With rev-vdW-DF2//r2SCAN+rVV10, we obtain for the etch step (*O)2SiF2 + HCl(g) → (*O)SiClF2 + *OH (HCl breaking the Si-O back bond; once the site has reacted with 1 HF) on low quartz SiO2(10-10) with 7.6 vicinal silanols per square nanometre (A_cell = 1.31 nm²) (remark: not checked against measurements) an adsorption energy ΔE_ads of the unreacted species (more negative = more strongly bound) of -0.40 eV, a reaction energy from separated reactants to product of 0.28 eV and a product energy relative to the separated reactants at the best site found of -0.06 eV. Calculations on outward diffusion of P at the Al-terminated RuAl(100) surface (1.4 P atoms/nm², from its most stable site 2.15 to 4.3 Å deep to that on the surface) with BEEF-vdW on rescaled rev-vdW-DF2 geometries (remark: not checked against measurements; metastable, as a structure with a displaced host atom lies over 1 eV lower; the saddle leads to a state with a displaced host atom; not the effective barrier, as the route passes a lower minimum that would trap the atom) yield an energy of the saddle point relative to the starting site, without zero-point energy of 0.07 eV. Calculations on a C atom (bonded to 3 F, and to O of the surface) of intact adsorbed CF3 on Ir(111) with one fcc-bound O atom per four top-layer Ir atoms (2×2 periodicity) (coverage 0.98 × 10¹⁴ cm⁻²) with PBEsol ΔSCF on r2SCAN+rVV10 geometries (remark: its lab check passed, but had no case like this; a bond of the surface opens) yield a C 1s core-level binding energy relative to EF (calibrated against one experimental peak) of 291.10 eV. Calculations on the Langmuir–Hinshelwood reaction between Si2H6* and F* giving SiH3SiH2* and HF* on Si-terminated HfSi(210) (axis convention b < c < a) with harmonic transition-state theory on r2SCAN+rVV10//rev-vdW-DF2 (remark: the same calculation in rev-vdW-DF2 missed its lab check on barriers; an adsorbate has partly split; only an estimate, as no saddle converged) yield a log₁₀(k1/s⁻¹), forward step, per site with θ = 1 for each adsorbed reactant, T = 200 °C of -3.5, a log₁₀(k1/s⁻¹), forward step, per site with θ = 1 for each adsorbed reactant, T = 300 °C of -0.6, a log₁₀(k1/s⁻¹), forward step, per site with θ = 1 for each adsorbed reactant, T = 400 °C of 1.4 and a log10 of the backward rate constant in site⁻¹ s⁻¹ at 300 °C and unit coverages of 8.9. Calculations on gaseous WF5(NHMe) (name: pentafluoro(methylamido)tungsten) with G0W0@ωB97X-D3(BJ)//ωB97X-D3(BJ) (remark: not checked against measurements) yield an ionization energy of occupied level 13, counted from the highest, degenerate levels grouped of 17.7 eV, an ionization energy of occupied level 14, counted from the highest, degenerate levels grouped of 18.4 eV, an ionization energy of occupied level 15, counted from the highest, degenerate levels grouped of 18.7 eV, an ionization energy of occupied level 16, counted from the highest, degenerate levels grouped of 23.0 eV, an ionization energy of occupied level 17, counted from the highest, degenerate levels grouped of 28.6 eV and an ionization energy of occupied level 18, counted from the highest, degenerate levels grouped of 36.0 eV. Calculations on a SiH4 adsorbate on Si-terminated NbSi2(10-12) bearing 6.5 Br atoms nm⁻² (slab cell with a surface area of 1.53 nm²) with r2SCAN+rVV10//rev-vdW-DF2 (remark: the same calculation in rev-vdW-DF2 missed its lab check on clean surfaces; the surface itself rearranges; an adsorbed state may be short-lived; it binds differently on the clean surface) yield an adsorption energy difference from the bare surface (positive if weaker) of 0.70 eV. Calculations on a polar Pca2_1 Hf0.5Zr0.5O2(001) slab between the (110) faces of two tungsten electrodes shorted together (8 cation planes thick, ordered alloy, bcc W strained to fit the film, single domain, polarization counted from cubic fluorite, with Ga in place of all the outermost cations and 1/2 O removed for each outermost cation at its top interface, polarized toward the top interface) with r2SCAN+rVV10 (remark: not checked against measurements; an interface reacted) yield a Pz(film center)/Pz(bulk) of 105 %. With rev-vdW-DF2 with HSE06 band edges, we obtain for Mo on Ba's site in rhombohedral BaTiO3 (space group R3m) (with the pure elements as reservoirs) (remark: not checked against measurements) a defect formation energy at mid-gap of 4.46 eV and a thermodynamically stable charge state at EF = E_VBM + Eg/2 of 4 e.